- P-doped amorphous SiO2 (PSG) with eight Si atoms for every P atom (simulation cell Si$_{32}$P$_4$O$_{74}$), reaction P-O + CH3OH → P-OCH3 + H-O of one molecule with one P-O bond, unreacted molecule beside a typical bond of length 1.56 Å, where the P under attack has 4 O neighbors and the departing O has 1 P and 1 Si, at 124° to the bond: r2SCAN+rVV10 (remark: the glass is a bond-switching model) Bader charge on P at the site of attack 3.78 e, net atomic charge of the leaving O from Bader analysis -1.59 e, net Bader charge on the reacting molecule's O -1.18 e, partial charge (Bader) on the transferred H 0.63 e